First-principles data

* Y₂CoPdO₆ (P2₁/c, #14): r²SCAN+U and HSE06 ωLO,max 655 1/cm
* Cu₃NbSe₂S₂ (Cmm2, #35): r2SCAN bandgap temperature coefficient dE_g/dT at 300 K -0.22 meV/K, zero-point renormalisation (ZPR) of Eg -33 meV, Eg(300 K) − Eg(static lattice) -79 meV, thermal shift of the energy gap on going from 0 to 300 K -46 meV, ⟨ε∞⟩ 6.60